Simulation summary

adsorbed titanium cluster of 6 atoms on single-layer MoS2 by r2SCAN+rVV10 (remark: this method missed its lab check; reactions weren't searched for, so a lower one may exist) -> energy of the configuration with broken surface bonds relative to the lowest-energy intact one -4.46 eV
C2H5(a) → C2H4(a) + H(a) on the Mo(110) facet by rev-vdW-DF2 -> dTS(C-H), breaking bond 1.54 angstrom, transition-state imaginary-mode wavenumber with immobile slab atoms, sign dropped 961 1/cm, net Bader charge of the adsorbate at the transition state -0.67 e, E_ZPE(TS) − E_ZPE(IS) -0.13 eV
polar orthorhombic (Pca21) HfO2 with Ba on 3.12% of the cation sites and compensating vacancies on 1.56% of the O sites, (001) film at 0% biaxial strain, one quasi-random Hf31BaO63 cell by HSE06 on r2SCAN+rVV10 geometries (remark: not checked against measurements) -> theoretical bandgap energy (counting any defect levels) 5.58 eV
the gas-phase reaction Ti(OtBu)4 + H2O → Ti(OH)(OtBu)3 + tBuOH by ωB97M-V//PBE0-D3(BJ) (remark: not checked against measurements) -> ΔH_298K for the reaction 18.0 kJ mol⁻¹, Gibbs free energy change of the reaction at 298 K and 1 bar 6 kJ mol⁻¹, Gibbs free energy change of the reaction at 500 K and 1 bar -5 kJ mol⁻¹, Gibbs free energy change of the reaction at 700 K and 1 bar -16 kJ mol⁻¹
free pair of neutral sodium and gold atoms, zero of energy at infinitely separated atoms, lowest electronic state obtained by scalar-relativistic r2SCAN (remark: not checked against measurements) -> interaction energy at a separation of 1.2 Å 43.85 eV, interaction energy at a separation of 1.3 Å 28.11 eV, interaction energy at a separation of 1.4 Å 17.82 eV, interaction energy at a separation of 1.5 Å 11.03 eV, interaction energy at a separation of 1.6 Å 6.513 eV, interaction energy at a separation of 1.8 Å 1.391 eV
gaseous VBr2⁺, triplet, cation of: vanadium dibromide by ωB97X-D3(BJ) -> vibrational zero-point energy 0.055 eV
gas-phase reaction MoCl(CO)5⁻ → Mo(CO)5⁻ + Cl by ωB97M-V//ωB97X-D3(BJ) (remark: not checked against measurements; far from the other functionals) -> energy of dissociation at 0 K 4.25 eV
freestanding (0001)-oriented film of wurtzite ZnO (P63mc, 10 cation layers thick), nothing adsorbed on either face by r2SCAN+rVV10 (remark: not checked against measurements; the relaxation didn't fully converge) -> average cation Bader charge in cation layer 7 (counted from the positive polar surface) 1.27 e, average cation Bader charge in cation layer 8 (counted from the positive polar surface) 1.27 e, average cation Bader charge in cation layer 9 (counted from the positive polar surface) 1.29 e, average cation Bader charge in cation layer 10 (counted from the positive polar surface) 1.35 e
the gas-phase reaction SeH(OiPr) → SeH(OH) + propene by CCSD(T)//PBE0-D3(BJ) (remark: not checked against measurements) -> one-step enthalpic barrier at 298 K 238.0 kJ mol⁻¹
adsorbate-free anatase TiO2(101), ordered monolayer of the sulfonic acid C4H10O3S (R-SO3H → RSO3* + H*, R = butyl, H* on a surface anion), coverage 2.58 molecules nm⁻², 1 per surface cell by rev-vdW-DF2 -> number of gauche torsions along the tails, Ng 0 per cell, average number of bonds anchoring the adsorbate to the surface 2 per molecule, average length of the bonds between the molecule's oxygen and surface titanium 2.09 angstrom
ZrCl4 adsorbed on Si(111)-(1×1)-Cl with monolayer Cl termination of the top Si atoms, molecularly adsorbed at 0.87 per nm² by r2SCAN+rVV10 -> shortest nonbonded Zr···Cl distance between adsorbate Zr and surface Cl 4.36 angstrom, maximum change in Zr–Cl bond length upon adsorption -0.003 angstrom
C in Fd-3m, Cu_C, charge -2, spin 1/2, about Cs symmetry, nucleus: Cu with 6 C at 1.78 to 2.49 Å, part of the defect and with the most spin by r2SCAN on HSE06 geometries (remark: transition-metal guests' couplings missed their lab check; much of the isotropic part may be the PAW potential's error; the orbital term is left out, and may be large) -> ⁶³Cu isotropic hyperfine constant -87.0 MHz
a-SiO2 with an OH site density of 4.1 sites/nm², tricarbonyl(2,3-dimethylbutadiene)ruthenium adsorbed on a full inhibitor layer of butylphosphonic acid (bound by BuPO3H2 + OH* → PC4H10O3* + H2O; 3.4 per nm²), less one molecule per cell,, lateral cell area: 1.45 nm² by rev-vdW-DF2//r2SCAN+rVV10 (remark: not checked against measurements; one patch of a glass that a learned potential made; the slab has a lower form) -> molecular ΔE_ads (negative for binding) -0.73 eV
[Cu(C2H6O7P2)(H2O)]⁻(aq), distorted T-shaped, singlet, ligand bound by 2 phosphoryl O, protonated at alcohol O and phosphoryl O ×2; ligand, in any protonation state: 1-hydroxyethane-1,1-diphosphonate by ωB97M-V/SMD//B3LYP-D4 with no outer waters -> highest occupied MO energy -8.433 eV, LUMO energy (may be a diffuse state) 0.593 eV, solvation energy from a continuum solvent model -347.4 kJ mol⁻¹, dipole moment μ about the centre of mass 15.31 D
AlMe2Cl adsorbed on amorphous Al2O3 with 7.2 OH per nm², molecularly adsorbed at 0.90 per nm² by r2SCAN+rVV10 (remark: not checked against measurements; one small patch, and a learned potential made the glass; counts from the monomer, though the vapour can be largely dimers; the surface is metastable, as it has a lower form; a bond of the surface opens) -> adsorption energy, negative when adsorption is favourable -2.25 eV
homoepitaxial Ir adatom on fcc Ir(331), unreconstructed surface by r2SCAN + transition-state theory with r2SCAN vibrations (remark: this method missed its lab check; may include the magnetism of the slab's underside; uses lower magnetic states in which it wasn't relaxed) -> base-10 logarithm of the defect diffusion coefficient (cm²/s) parallel to [-110] at 300 °C -13.1, log10 of the mass-transfer surface diffusivity δs·Ds in cm^3/s along [-110] at 100 °C -36.6, log10 of the mass-transfer surface diffusivity δs·Ds in cm^3/s along [-110] at 300 °C -27.4, log10 of the mass-transfer surface diffusivity δs·Ds in cm^3/s along [-110] at 400 °C -24.9
the gas-phase dissociative ionization e⁻ + Hf(EtCp)(NMe2)2 → Hf(NMe2)2 + EtCp⁺ + 2 e⁻ by ωB97M-V//ωB97X-D3(BJ) (remark: not checked against measurements; a ground state's spin is unsure) -> Eth (thermochemical, 0 K) 12.10 eV
pristine (100) surface of TiN, reaction RuO4 → RuO3* + O* at a full inhibitor layer of ethanethiol (bound by EtSH → C2H5S* + ½ H2; 5.0 per nm²), 10 Pa gas pressure, 1.78 nm² cell by transition-state theory on r2SCAN+rVV10 (remark: not checked against measurements; from a constrained structure, not a true saddle; other bonds change too; the inhibitors move aside, over an unknown barrier; with estimated vibrations) -> log10 of the rate constant of the reverse reaction in s⁻¹ at 250 °C 11.6, log10 of the reactive sticking coefficient at 250 °C 0.0
gaseous MnI(CO)4, name: tetracarbonyliodomanganese by PBE0-D3(BJ)//ωB97X-D3(BJ) (remark: not checked against measurements; the double hybrid and the other functionals disagree) -> first vertical ionization energy 8.56 eV
cubic AlAs, Li_Al, μi = μi(pure element) for every species by DFT-HSE06 (remark: not checked against measurements) -> formation energy ΔEf with the Fermi level at the center of the bandgap 1.61 eV, preferred defect charge q with the electron chemical potential at mid-gap -2 e, formation energy E_f of the defect with charge -1 for a Fermi level at the top of the valence band 3.00 eV, formation energy E_f of the defect with charge -2 for a Fermi level at the top of the valence band 3.70 eV
t-Hf0.5Zr0.5O2:Mg (P42/nmc) with 6.25% Mg on the cation sublattice and 3.12% charge-compensating V_O on the O sublattice, film constrained in plane to the (001) net of the polar phase, biaxially strained by 0%, own lowest-energy orientation, alloy modeled by one Hf15Zr15Mg2O62 SQS by r2SCAN+rVV10 (remark: not checked against measurements; the tetragonal cell is distorted, and is tetragonal only on average) -> minimum pseudocubic lattice parameter 5.045 angstrom, intermediate pseudocubic lattice constant 5.061 angstrom, largest pseudocubic lattice parameter 5.220 angstrom
gas-phase dissociation SnMe3Cl⁺ → SnMe3 + Cl⁺ by ωB97M-V//ωB97X-D3(BJ) (remark: not checked against measurements) -> energy of dissociation at 0 K 8.11 eV
(0001) face of beta-Si3N4 carrying 6.0 NH2 sites and 6.0 NH sites per nm², band of the Si-N stretch of NH2 bonded to Hf and Si (mixed with the motion of the slab's own bonds; 4 modes per cell) at the reacting site after the step N-H* + Hf(OMe)4 → N-Hf(OMe)3* + MeOH, lateral cell size 1.5 nm² by rev-vdW-DF2 (remark: not checked against measurements; the product may have lower forms) -> IR intensity per cell with the field normal to the surface 230 km/mol
reaction of SiF3–OSiH3 (model compound for SiO2) with HF and the H3O⁺ ion that cleaves the Si–O linkage in water, 3 extra explicit H2O, [preassociated etchant] = 1 M, associative mechanism by ωB97M-V/SMD//B3LYP-D4 (remark: this method missed its lab check; the change with temperature is unreliable) -> Gibbs free energy of activation ΔG‡ at 80 °C for the greatest climb from the reactants or any previously reached minimum 51.6 kJ mol⁻¹, log10 k (Eyring, per bond, k in s⁻¹, 80 °C, 1 M preassociated etchant) 5.2
Cu in Fm-3m, unsupported (100) film with a thickness of 0.18 nm, made, 1 atom thick, at 300 K, current in the [001] direction by DFT-r2SCAN (remark: not checked against measurements) -> Sharvin conductance per unit width with EF shifted by -0.2 eV 3.08 G₀/nm, Sharvin conductance per unit width with EF shifted by -0.1 eV 3.12 G₀/nm, Sharvin conductance per unit width with EF shifted by +0.1 eV 3.21 G₀/nm, Sharvin conductance per unit width with EF shifted by +0.2 eV 3.26 G₀/nm
NiAl in Pm-3m, [1-10] step on the (110) surface, single-height step on vicinal (5 5 -1) with 14.3 Å wide terraces, no reconstruction, PBEsol lowest-energy edge at midpoint chemical potentials, minimum coordination number 7 at Al, 0.5 extra Al atoms per repeat unit with respect to the bulk and terraces, at the Ni site with coordination number 11 within 2.98 Å by DFT-PBEsol -> outward displacement from the bulk position normal to the vicinal surface -0.01 angstrom, mean bond strain with respect to the bulk crystal -0.3 %, mean energy of the filled d states (EF set to zero) -2.16 eV
N on O's site in amorphous In-Ga-Zn oxide (In:Ga:Zn = 2:2:1), at an O site originally bonded to Ga at 1.85 Å, Ga at 1.86 Å, In at 2.25 Å, Fermi level at the conduction band minimum, against ½N2 and ½O2 by DFT-r2SCAN (remark: a learned potential made the glass; not checked against measurements, and a related check on crystals missed; one site in one model) -> formation energy at charge +1 5.75 eV, formation energy at charge -1 4.40 eV
a-InGaZnO4 (cooling rate 270 K/ps), O atom (neighbours Ga at 1.87 Å (which has 5 O), In at 2.05 Å (5 O), In at 2.14 Å (6 O); 1.94 Å from the defect) at an O vacancy (charge +2; the missing O was bonded to 3 In; nearest metals In at 2.3 Å, In at 2.5 Å, In at 2.7 Å, In at 3.2 Å and Ga at 3.5 Å) by HSE06 on r2SCAN geometries (remark: such values missed their lab check; a learned potential made the glass) -> ¹⁷O QCC (C_Q) -4.92 MHz, EFG asymmetry parameter η 0.76
monoclinic HfO2, Ce_Hf by DD-RSH-CAM (remark: not checked against measurements) -> zero-phonon line for hole capture in charge state -1 4.45 eV, Franck–Condon relaxation energy on hole trapping by the -1 charge state 1.14 eV, avg. phonon energy (h⁺ capture at q = -1) 79 meV, Huang–Rhys factor (lower bound) for hole capture in the -1 charge state 14.5, ΔEb (classical, nonradiative hole capture, q = -1) 2.39 eV, peak emission energy Eem for hole capture at charge -1 (if radiative) 3.30 eV
removal of one hydrogen atom from an isolated SiH2(OH)2 molecule to leave SiH(OH)2 by ωB97M-V//ωB97X-D3(BJ) (remark: not checked against measurements) -> D_0 4.05 eV
phosphorus-doped oxide (PSG) with 1 P per 8 Si (Si32P4O74 cell), one N2 molecule, transition state at a single cell's bottleneck: centre to nearest atom of the empty glass 1.45 Å, ring composition 9 Si and 9 O, shortest guest–glass separation N···O 2.60 Å by r2SCAN+rVV10 (remark: the glass is a bond-switching model) -> sum of the net Bader charges of the molecule's atoms -0.03 e, intramolecular bond length 1.111 angstrom, max. glass-atom displacement 1.77 angstrom, strain energy E_strain of the host glass 0.62 eV
non-crystalline In–Ga–Zn oxide with [In]:[Ga]:[Zn] = 3:2:1, H atom (of a hydroxyl; nearest O at 0.985 and 1.75 Å; its O has In at 2.15 Å (which has 6 O), In at 2.19 Å (5 O), Zn at 2.42 Å (5 O)) at interstitial H (charge +1; as a hydroxyl; nearest metals In at 2.4 Å, In at 2.6 Å, Ga at 2.6 Å, Ga at 2.6 Å and Zn at 2.7 Å) by LAK on r2SCAN geometries (remark: such values missed their lab check, which had only other elements; a learned potential made the glass) -> quadrupolar coupling C_Q(²H) 0.231 MHz, EFG asymmetry parameter η 0.07